{"compound": "gaseous HfCp2", "system": "name: bis(cyclopentadienyl)hafnium", "method": "binary-encounter-Bethe (BEB) theory on Hartree-Fock orbitals with an ωB97M-V threshold", "remark": "not checked against measurements; Hartree-Fock's electronic state may differ from DFT's; a ground state's spin is unsure", "rate coefficient for ionization by electron impact (Maxwell–Boltzmann distribution, k_BT_e = 2 eV) [m³/s]": 3.8e-15, "rate coefficient for ionization by electron impact (Maxwell–Boltzmann distribution, k_BT_e = 3 eV) [m³/s]": 1.6e-14, "rate coefficient for ionization by electron impact (Maxwell–Boltzmann distribution, k_BT_e = 5 eV) [m³/s]": 6.2e-14, "rate coefficient for ionization by electron impact (Maxwell–Boltzmann distribution, k_BT_e = 10 eV) [m³/s]": 2.4e-13}